Calculated properties

Within r2SCAN, Ni₃Zn₂Si (nickel zinc silicide) [Cmmm, no. 65] is found to have a states at the Fermi level per eV per atom of its element (Ni 3d) of 0.53, a states at the Fermi level per eV per atom of its element (Zn 3d) of 0.010 and a states at the Fermi level per eV per atom of its element (Si 3p) of 0.29. Zn₄CrSe₅ (zinc chromium selenide) [Cm, no. 8] was studied in r2SCAN, where its states at the Fermi level per eV per atom of its element (Zn 3d) equals 0.005, its states at the Fermi level per eV per atom of its element (Cr 3d) equals 1.61 and its states at the Fermi level per eV per atom of its element (Se 4p) equals 0.17. In₃Ga₃Bi intermetallic [R3̄, no. 148] was studied in r2SCAN, where its states at the Fermi level per eV per atom of its element (In 5s) equals 0.13, its states at the Fermi level per eV per atom of its element (In 5p) equals 0.26, its states at the Fermi level per eV per atom of its element (Ga 4s) equals 0.10, its states at the Fermi level per eV per atom of its element (Ga 4p) equals 0.30, its states at the Fermi level per eV per atom of its element (Bi 6s) equals 0.041 and its states at the Fermi level per eV per atom of its element (Bi 6p) equals 0.46. La2YNi2 [P4/mbm] was studied in r2SCAN, where its states at the Fermi level per eV per atom of its element (La 5d) equals 1.17, its states at the Fermi level per eV per atom of its element (La 4f) equals 0.11, its states at the Fermi level per eV per atom of its element (Y 4d) equals 1.01 and its states at the Fermi level per eV per atom of its element (Ni 3d) equals 0.30. Within r2SCAN+rVV10, Sr2Eu2SbAsO [I4mm] is found to have a states at the Fermi level per eV per atom of its element (As 4p) of 0.015 and a states at the Fermi level per eV per atom of its element (O 2p) of 0.016. Within r2SCAN, LaY₂MgO (lanthanum yttrium magnesium oxide) [P4/mmm, no. 123] is found to have a states at the Fermi level per eV per atom of its element (La 5d) of 0.99, a states at the Fermi level per eV per atom of its element (La 4f) of 0.088, a states at the Fermi level per eV per atom of its element (Y 4d) of 0.93 and a states at the Fermi level per eV per atom of its element (O 2p) of 0.042. Within r2SCAN, Sc₄Fe₂Ga₅ intermetallic [P2/m, no. 10] is found to have a states at the Fermi level per eV per atom of its element (Sc 3d) of 0.71, a states at the Fermi level per eV per atom of its element (Fe 3d) of 0.80, a states at the Fermi level per eV per atom of its element (Ga 4s) of 0.030 and a states at the Fermi level per eV per atom of its element (Ga 4p) of 0.40. Within r2SCAN, GaSc₆P₂S₃ [C2/m, no. 12] is found to have a states at the Fermi level per eV per atom of its element (Sc 3d) of 0.41, a states at the Fermi level per eV per atom of its element (Ga 4s) of 0.003, a states at the Fermi level per eV per atom of its element (Ga 4p) of 0.34, a states at the Fermi level per eV per atom of its element (P 3p) of 0.058 and a states at the Fermi level per eV per atom of its element (S 3p) of 0.051. MgAg₆Au₅ intermetallic [C2/m, no. 12] was studied in r2SCAN, where its states at the Fermi level per eV per atom of its element (Ag 4d) equals 0.040 and its states at the Fermi level per eV per atom of its element (Au 5d) equals 0.087. Within r2SCAN, SrAgSi (strontium silver silicide) [P6̄m2, no. 187] is found to have a states at the Fermi level per eV per atom of its element (Sr 4d) of 0.43, a states at the Fermi level per eV per atom of its element (Ag 4d) of 0.11 and a states at the Fermi level per eV per atom of its element (Si 3p) of 1.06. Within r2SCAN, MgRuGa intermetallic [I4mm, no. 107] is found to have a states at the Fermi level per eV per atom of its element (Ru 4d) of 0.61, a states at the Fermi level per eV per atom of its element (Ga 4s) of 0.073 and a states at the Fermi level per eV per atom of its element (Ga 4p) of 0.35. Within r2SCAN, Mg₄Co intermetallic [Ibam, no. 72] is found to have a states at the Fermi level per eV per atom of its element (Co 3d) of 0.50. Hf3Ni20B6 [Fm-3m] was studied in r2SCAN, where its states at the Fermi level per eV per atom of its element (Hf 5d) equals 0.61, its states at the Fermi level per eV per atom of its element (Ni 3d) equals 0.64 and its states at the Fermi level per eV per atom of its element (B 2p) equals 0.34. Y3Au2In3 [P-62m] was studied in r2SCAN, where its states at the Fermi level per eV per atom of its element (Y 4d) equals 0.60, its states at the Fermi level per eV per atom of its element (Au 5d) equals 0.059, its states at the Fermi level per eV per atom of its element (In 5s) equals 0.039 and its states at the Fermi level per eV per atom of its element (In 5p) equals 0.34. Within r2SCAN, W₅Mo₇ intermetallic [C2/m, no. 12] is found to have a states at the Fermi level per eV per atom of its element (W 5d) of 0.34 and a states at the Fermi level per eV per atom of its element (Mo 4d) of 0.40. Within r2SCAN, CaCoRuAs₂ (calcium cobalt ruthenium arsenide) [I4̄m2, no. 119] is found to have a states at the Fermi level per eV per atom of its element (Ca 3d) of 0.32, a states at the Fermi level per eV per atom of its element (Co 3d) of 0.52, a states at the Fermi level per eV per atom of its element (Ru 4d) of 0.46, a states at the Fermi level per eV per atom of its element (As 4s) of 0.031 and a states at the Fermi level per eV per atom of its element (As 4p) of 0.23. AgCu3V4O12 [Im-3] was studied in r2SCAN, where its states at the Fermi level per eV per atom of its element (Ag 4d) equals 0.037, its states at the Fermi level per eV per atom of its element (Cu 3d) equals 0.26, its states at the Fermi level per eV per atom of its element (V 3d) equals 0.82 and its states at the Fermi level per eV per atom of its element (O 2p) equals 0.071. Within r2SCAN, Sc₂MgAg intermetallic [P4/mmm, no. 123] is found to have a states at the Fermi level per eV per atom of its element (Sc 3d) of 0.56 and a states at the Fermi level per eV per atom of its element (Ag 4d) of 0.049. Within r2SCAN+rVV10, Ca₈Sb₅Te [I4̄, no. 82] is found to have a states at the Fermi level per eV per atom of its element (Ca 3d) of 0.19, a states at the Fermi level per eV per atom of its element (Sb 5s) of 0.003, a states at the Fermi level per eV per atom of its element (Sb 5p) of 0.89, a states at the Fermi level per eV per atom of its element (Te 5s) of 0.003 and a states at the Fermi level per eV per atom of its element (Te 5p) of 0.13. Within r2SCAN, BaPd6Ag6 [Immm] is found to have a states at the Fermi level per eV per atom of its element (Ba 5d) of 0.24, a states at the Fermi level per eV per atom of its element (Pd 4d) of 0.41 and a states at the Fermi level per eV per atom of its element (Ag 4d) of 0.040. Within r2SCAN, ScPdAuZn intermetallic [F4̄3m, no. 216] is found to have a states at the Fermi level per eV per atom of its element (Sc 3d) of 0.78, a states at the Fermi level per eV per atom of its element (Pd 4d) of 0.18, a states at the Fermi level per eV per atom of its element (Au 5d) of 0.076 and a states at the Fermi level per eV per atom of its element (Zn 3d) of 0.006. Ru2NbAl [Fm-3m] was studied in r2SCAN, where its states at the Fermi level per eV per atom of its element (Ru 4d) equals 0.027, its states at the Fermi level per eV per atom of its element (Nb 4d) equals 0.061 and its states at the Fermi level per eV per atom of its element (Al 3p) equals 0.018. Within r2SCAN+rVV10, UBa₂Se₂S₂ [I4/mmm, no. 139] is found to have a states at the Fermi level per eV per atom of its element (Ba 5d) of 0.029, a states at the Fermi level per eV per atom of its element (U 6d) of 0.069, a states at the Fermi level per eV per atom of its element (U 5f) of 1.41, a states at the Fermi level per eV per atom of its element (Se 4p) of 0.049 and a states at the Fermi level per eV per atom of its element (S 3p) of 0.051. Nb₈Pd intermetallic [I4/mmm, no. 139] was studied in r2SCAN, where its states at the Fermi level per eV per atom of its element (Nb 4d) equals 0.77 and its states at the Fermi level per eV per atom of its element (Pd 4d) equals 0.20.